CuGaS2 (space group Pmn21), at 300 K
functional: r²SCAN
frequency below which heat is carried (50%): 36 cm-1
frequency below which heat is carried (90%): 96 cm-1

B₃Ba₄N₆Na (space group #229), at 300 K
functional: r²SCAN
frequency below which heat is carried (50%): 50 cm-1
frequency below which heat is carried (90%): 115 cm-1

perovskite NaO₃U, at 300 K
functional: r2SCAN+U
frequency below which heat is carried (50%): 60 cm-1
frequency below which heat is carried (90%): 265 cm-1

Cd₂S₃Zn (space group #44), at 300 K
functional: r²SCAN
frequency below which heat is carried (50%): 38 cm-1
frequency below which heat is carried (90%): 79 cm-1

BaFeO₈Se₂ (space group #2), at 600 K
functional: r2SCAN+U
frequency below which heat is carried (50%): 50 cm-1
frequency below which heat is carried (90%): 186 cm-1

Al₂BaMg₂N₄ (space group #8), at 600 K
functional: r²SCAN
frequency below which heat is carried (50%): 76 cm-1
frequency below which heat is carried (90%): 363 cm-1

Ga₂Se₃TeZn (space group #1), at 300 K
functional: r2SCAN+rVV10
frequency below which heat is carried (50%): 39 cm-1
frequency below which heat is carried (90%): 72 cm-1

O₆Pt₂Sr₃ (space group #15), at 600 K
functional: r²SCAN
frequency below which heat is carried (50%): 58 cm-1
frequency below which heat is carried (90%): 175 cm-1

Ba₃FeS₆U (space group #167), at 600 K
functional: r2SCAN+rVV10
frequency below which heat is carried (50%): 34 cm-1
frequency below which heat is carried (90%): 108 cm-1

magnesiotaaffeite-2N'2S (Al₈BeMg₃O₁₆), at 300 K
functional: r²SCAN
frequency below which heat is carried (50%): 129 cm-1
frequency below which heat is carried (90%): 206 cm-1

InSbSe (space group #6), at 600 K
functional: r2SCAN+rVV10
frequency below which heat is carried (50%): 31 cm-1
frequency below which heat is carried (90%): 71 cm-1

Ag₂GeIn₂O₆ (space group #12), at 600 K
functional: r²SCAN
frequency below which heat is carried (50%): 58 cm-1
frequency below which heat is carried (90%): 196 cm-1

Cd₂MgO₄Zn (space group #74), at 300 K
functional: r²SCAN
frequency below which heat is carried (50%): 57 cm-1
frequency below which heat is carried (90%): 164 cm-1

AgPdF6 (space group P-1), at 300 K
functional: r²SCAN
frequency below which heat is carried (50%): 41 cm-1
frequency below which heat is carried (90%): 106 cm-1

O₆RbTaW (space group #46), at 300 K
functional: r²SCAN
frequency below which heat is carried (50%): 85 cm-1
frequency below which heat is carried (90%): 314 cm-1

GaInO₆Zn₃ (space group #160), at 300 K
functional: r²SCAN
frequency below which heat is carried (50%): 65 cm-1
frequency below which heat is carried (90%): 163 cm-1